| Crystal | Space group | System | Theory | Remark | Result |
|---|---|---|---|---|---|
| ScGaO3 | C2/m | - | PBEsol | - | bulk modulus 153 GPa |
| trigonal InAuNiSn | No. 156 | - | MACE-MPA-0 (machine-learned potential) | - | ΔHf -0.21 eV per atom |
| 2H-WS2 | P63/mmc | Br substituting for S, under +2.4% of biaxial strain in the (0001) plane, 25% Br | BLYP+D3(BJ) | - | calculated energy separation between the highest filled and lowest empty states 0.000 eV |
| beta-indium monoselenide | No. 194 | sheet, 2 monolayers | r²SCAN+D3(BJ) | without LO-TO splitting | highest Γ-point phonon frequency 229 1/cm |